r2SCAN meta-GGA predicts that a Ga atom (bonded to 5 O; 3.95 Å from the defect) at an O vacancy holding two H (charge +2; as one H on metal and a hydroxyl; the missing O was bonded to 3 In and 1 Zn; nearest metals Zn at 1.8 Å, In at 2.1 Å, In at 2.4 Å, In at 2.4 Å and Ga at 3.8 Å) in amorphous In-Ga-Zn oxide (In:Ga:Zn = 2:1:1) (remark: not checked against measurements; a learned potential made the glass; without the cell's charged background, about 0.2 eV higher per unit of positive charge; with the core hole its sign may differ) has an initial-state gallium 1s core-electron binding energy minus its mean value in the film without defects of 0.41 eV and a ΔE_B(Ga 1s, initial state) with respect to the same site in the defect-free cell of 0.19 eV. r2SCAN meta-GGA predicts that a Ga atom (bonded to 4 O; to 5 O without the defect; 2.91 Å from the defect) at interstitial H (charge -1; as H on metal; nearest metals Ga at 1.5 Å, Ga at 2.9 Å, Ga at 2.9 Å, Ga at 3.0 Å and Ga at 3.0 Å) in amorphous Ga2O3 (remark: not checked against measurements; a learned potential made the glass; usually not the lowest form at this charge; includes a lasting rearrangement of the glass; without the cell's charged background, about 0.2 eV higher per unit of positive charge; with the core hole its sign may differ) has an initial-state gallium 1s core-electron binding energy minus its mean value in the film without defects of 0.20 eV and a ΔE_B(Ga 1s, initial state) with respect to the same site in the defect-free cell of 0.31 eV. r2SCAN meta-GGA gives a Ga atom (bonded to 5 O; 2.89 Å from the defect) at interstitial H (charge -1; as H on metal; nearest metals Ga at 1.6 Å, Ga at 2.1 Å, Ga at 2.9 Å, Zn at 3.1 Å and Zn at 3.2 Å) in amorphous GaZnO_x (Ga/Zn = 2/1) (remark: not checked against measurements; a learned potential made the glass; usually not the lowest form at this charge; includes a lasting rearrangement of the glass; without the cell's charged background, about 0.2 eV higher per unit of positive charge; with the core hole its sign may differ) an initial-state gallium 1s core-electron binding energy minus its mean value in the film without defects of -0.11 eV and a ΔE_B(Ga 1s, initial state) with respect to the same site in the defect-free cell of 0.09 eV. r2SCAN meta-GGA gives a Ga atom (bonded to 4 O; 2.37 Å from the defect) at an O vacancy holding one H (charge -1; as H on metal; the missing O was bonded to 1 In, 1 Ga and 2 Zn; nearest metals Zn at 1.4 Å, Ga at 1.6 Å, Zn at 2.3 Å, In at 2.4 Å and Ga at 3.4 Å) in amorphous phase of In-Ga-Zn-O with 1:3:2 cation stoichiometry (remark: not checked against measurements; a learned potential made the glass; it may ionize in a larger cell; metals trap two of the electrons, and in HSE06 such forms are almost never as stable as charge +1; without the cell's charged background, about 0.2 eV higher per unit of positive charge; with the core hole its sign may differ) an initial-state gallium 1s core-electron binding energy minus its mean value in the film without defects of 0.19 eV and a ΔE_B(Ga 1s, initial state) with respect to the same site in the defect-free cell of -0.08 eV. r2SCAN meta-GGA predicts that a Ga atom (bonded to 5 O; 3.42 Å from the defect) at an O vacancy (charge +2; the missing O was bonded to 3 In and 1 Zn; nearest metals In at 2.2 Å, In at 2.3 Å, In at 2.6 Å, Zn at 2.7 Å and Ga at 3.1 Å) in amorphous InGaZnO4 (cooled at 3 K/ps) (remark: not checked against measurements; a learned potential made the glass; without the cell's charged background, about 0.2 eV higher per unit of positive charge; with the core hole its sign may differ) has an initial-state gallium 1s core-electron binding energy minus its mean value in the film without defects of 0.26 eV and a ΔE_B(Ga 1s, initial state) with respect to the same site in the defect-free cell of 0.27 eV. r2SCAN meta-GGA gives a Ga atom (neighbours O at 1.80, 1.84 and 1.85 Å; H at 1.62 Å; nearest metal Ga at 3.15 Å; 1.62 Å from the defect) at an O vacancy holding two H (charge 0; as two H on metals; the missing O was bonded to 2 In and 2 Ga; nearest metals Ga at 2.1 Å, In at 2.1 Å, Ga at 2.2 Å, In at 2.5 Å and Ga at 3.3 Å) in amorphous InGaO_x (In/Ga = 3/1) (remark: not checked against measurements; a learned potential made the glass; with the core hole its sign may differ) an initial-state gallium 1s core-electron binding energy minus its mean value in the film without defects of -0.12 eV and a ΔE_B(Ga 1s, initial state) with respect to the same site in the defect-free cell of 0.14 eV. r2SCAN meta-GGA gives a Ga atom (bonded to 4 O; 3.40 Å from the defect) at interstitial H (charge +1; as a hydroxyl; nearest metals Zn at 2.3 Å, Zn at 2.4 Å, Ga at 2.5 Å, Zn at 2.5 Å and Zn at 2.6 Å) in amorphous GaZnO_x (Ga/Zn = 1/2) (remark: not checked against measurements; a learned potential made the glass; without the cell's charged background, about 0.2 eV higher per unit of positive charge; with the core hole its sign may differ) an initial-state gallium 1s core-electron binding energy minus its mean value in the film without defects of -0.02 eV and a ΔE_B(Ga 1s, initial state) with respect to the same site in the defect-free cell of 0.05 eV. r2SCAN meta-GGA predicts that a Ga atom (neighbours O at 1.86, 1.87 and 1.88 Å; H at 1.56 Å; nearest metal In at 3.07 Å; 1.56 Å from the defect) at an O vacancy holding two H (charge 0; as two H on metals; the missing O was bonded to 2 In and 2 Ga; nearest metals Ga at 1.7 Å, Ga at 2.2 Å, In at 2.4 Å, In at 2.4 Å and Zn at 3.6 Å) in amorphous phase of In-Ga-Zn-O with 4:2:3 cation stoichiometry (remark: not checked against measurements; a learned potential made the glass; with the core hole its sign may differ) has an initial-state gallium 1s core-electron binding energy minus its mean value in the film without defects of 0.30 eV and a ΔE_B(Ga 1s, initial state) with respect to the same site in the defect-free cell of 0.03 eV. r2SCAN meta-GGA gives a Ga atom (bonded to 4 O; 3.78 Å from the defect) at interstitial H (charge -1; as H on metal; nearest metals In at 1.8 Å, Zn at 1.9 Å, Ga at 2.7 Å, In at 2.9 Å and In at 3.3 Å) in amorphous phase of In-Ga-Zn-O with 3:1:1 cation stoichiometry (remark: not checked against measurements; a learned potential made the glass; usually not the lowest form at this charge; without the cell's charged background, about 0.2 eV higher per unit of positive charge; with the core hole its sign may differ) an initial-state gallium 1s core-electron binding energy minus its mean value in the film without defects of -0.14 eV and a ΔE_B(Ga 1s, initial state) with respect to the same site in the defect-free cell of -0.07 eV. r2SCAN meta-GGA gives a Ga atom (bonded to 4 O; 3.54 Å from the defect) at an O vacancy holding one H (charge +1; as H on metal; the missing O was bonded to 2 Ga and 1 Zn; nearest metals Ga at 1.8 Å, Zn at 2.3 Å, Ga at 2.3 Å, Zn at 3.1 Å and Ga at 3.1 Å) in amorphous phase of In-Ga-Zn-O with 1:3:6 cation stoichiometry (remark: not checked against measurements; a learned potential made the glass; without the cell's charged background, about 0.2 eV higher per unit of positive charge; with the core hole its sign may differ) an initial-state gallium 1s core-electron binding energy minus its mean value in the film without defects of 0.10 eV and a ΔE_B(Ga 1s, initial state) with respect to the same site in the defect-free cell of 0.06 eV. r2SCAN meta-GGA gives a Ga atom (bonded to 4 O; 3.08 Å from the defect) at interstitial H (charge -1; as a hydroxyl; nearest metals Zn at 2.5 Å, In at 2.8 Å, In at 2.8 Å, Ga at 3.0 Å and Ga at 3.1 Å) in amorphous phase of In-Ga-Zn-O with 4:1:1 cation stoichiometry (remark: not checked against measurements; a learned potential made the glass; it may ionize in a larger cell; metals trap two of the electrons, and in HSE06 such forms are almost never as stable as charge +1; without the cell's charged background, about 0.2 eV higher per unit of positive charge; with the core hole its sign may differ) an initial-state gallium 1s core-electron binding energy minus its mean value in the film without defects of -0.30 eV and a ΔE_B(Ga 1s, initial state) with respect to the same site in the defect-free cell of -0.14 eV. r2SCAN meta-GGA gives a Ga atom (bonded to 4 O; to 5 O without the defect; 3.94 Å from the defect) at an O vacancy (charge 0; the missing O was bonded to 2 Ga and 2 Zn; nearest metals Zn at 1.6 Å, Ga at 1.6 Å, Zn at 2.2 Å, Ga at 2.3 Å and Ga at 3.2 Å) in amorphous GaZnO_x (Ga/Zn = 5/1) (remark: not checked against measurements; a learned potential made the glass; with the core hole its sign may differ) an initial-state gallium 1s core-electron binding energy minus its mean value in the film without defects of -0.40 eV and a ΔE_B(Ga 1s, initial state) with respect to the same site in the defect-free cell of -0.02 eV. r2SCAN meta-GGA predicts that a Ga atom (bonded to 4 O; 3.78 Å from the defect) at an O vacancy holding one H (charge -1; as H on metal; the missing O was bonded to 2 In and 1 Ga; nearest metals In at 1.8 Å, In at 2.1 Å, Ga at 2.1 Å, In at 3.7 Å and Ga at 3.7 Å) in amorphous InGaO_x (In/Ga = 1/1) (remark: not checked against measurements; a learned potential made the glass; metals trap two of the electrons, and in HSE06 such forms are almost never as stable as charge +1; without the cell's charged background, about 0.2 eV higher per unit of positive charge; with the core hole its sign may differ) has an initial-state gallium 1s core-electron binding energy minus its mean value in the film without defects of 0.36 eV and a ΔE_B(Ga 1s, initial state) with respect to the same site in the defect-free cell of 0.06 eV. r2SCAN meta-GGA predicts that a Ga atom (bonded to 4 O; 3.26 Å from the defect) at an O vacancy (charge 0; the missing O was bonded to 1 Ga and 2 Zn; nearest metals Ga at 1.6 Å, Zn at 1.6 Å, Zn at 1.7 Å, Zn at 3.2 Å and Ga at 3.3 Å) in amorphous GaZnO_x (Ga/Zn = 1/5) (remark: not checked against measurements; a learned potential made the glass; with the core hole its sign may differ) has an initial-state gallium 1s core-electron binding energy minus its mean value in the film without defects of 0.18 eV and a ΔE_B(Ga 1s, initial state) with respect to the same site in the defect-free cell of 0.05 eV. r2SCAN meta-GGA predicts that a Ga atom (neighbours O at 1.82, 1.82, 1.84 and 1.88 Å; nearest metal Zn at 3.15 Å) in amorphous phase of In-Ga-Zn-O with 5:1:6 cation stoichiometry (pristine structure from quench run 4) (remark: not checked against measurements; a learned potential made the glass) has an initial-state gallium 1s core-electron binding energy minus its mean value in the film without defects of 0.04 eV. r2SCAN meta-GGA predicts that a Ga atom (bonded to 4 O; 2.97 Å from the defect) at interstitial H (charge -1; as a hydroxyl; nearest metals Ga at 2.4 Å, Ga at 2.4 Å, In at 2.5 Å, In at 2.6 Å and Ga at 3.0 Å) in amorphous In-Ga oxide (In:Ga = 1:5) (remark: not checked against measurements; a learned potential made the glass; metals trap two of the electrons, and in HSE06 such forms are almost never as stable as charge +1; without the cell's charged background, about 0.2 eV higher per unit of positive charge; with the core hole its sign may differ) has an initial-state gallium 1s core-electron binding energy minus its mean value in the film without defects of 0.12 eV and a ΔE_B(Ga 1s, initial state) with respect to the same site in the defect-free cell of 0.07 eV. r2SCAN meta-GGA predicts that a Ga atom (bonded to 5 O; to 4 O without the defect; 2.85 Å from the defect) at an O vacancy holding one H (charge +1; as H on metal; the missing O was bonded to 1 In and 2 Ga; nearest metals Ga at 1.9 Å, In at 2.0 Å, Ga at 2.9 Å, In at 3.1 Å and Zn at 3.3 Å) in amorphous In-Ga-Zn oxide (In:Ga:Zn = 1:2:1) (remark: not checked against measurements; a learned potential made the glass; includes a lasting rearrangement of the glass; without the cell's charged background, about 0.2 eV higher per unit of positive charge; with the core hole its sign may differ) has an initial-state gallium 1s core-electron binding energy minus its mean value in the film without defects of 0.53 eV and a ΔE_B(Ga 1s, initial state) with respect to the same site in the defect-free cell of 0.21 eV. r2SCAN meta-GGA gives a Ga atom (bonded to 4 O; to 5 O without the defect; 2.62 Å from the defect) at interstitial H (charge -1; as a hydroxyl; nearest metals Ga at 2.3 Å, Ga at 2.6 Å, Ga at 2.7 Å, In at 2.8 Å and Ga at 3.1 Å) in amorphous In-Ga oxide (In:Ga = 1:2) (remark: not checked against measurements; a learned potential made the glass; metals trap two of the electrons, and in HSE06 such forms are almost never as stable as charge +1; includes a lasting rearrangement of the glass; without the cell's charged background, about 0.2 eV higher per unit of positive charge; with the core hole its sign may differ) an initial-state gallium 1s core-electron binding energy minus its mean value in the film without defects of 0.30 eV and a ΔE_B(Ga 1s, initial state) with respect to the same site in the defect-free cell of 0.55 eV.